Calculated properties

Calculations on InRbS2 (I4/mcm) with MACE-MPA-0 (machine-learned potential) yield an elastic constant C44 of 8.49 GPa, a Poisson's ratio (Hill average) of 0.274, a longitudinal speed of sound in a polycrystal of 3.142 km/s, a transverse speed of sound in a polycrystal of 1.754 km/s and an elastic Debye temperature of 189.5 K.
With PET-OMAD-S (machine-learned potential), we obtain for Sn2GeSi (R3m) a volume of 27.6 Å³ per atom.
With GGA-PBE, we obtain for CoFeCrSi (F-43m) (at 20 GPa) a volume of 10.4 Å³ per atom.
With PBE+U, we obtain for Co3MnRb4F12 (Cmmm) a net magnetic moment of 0.10 μB per atom.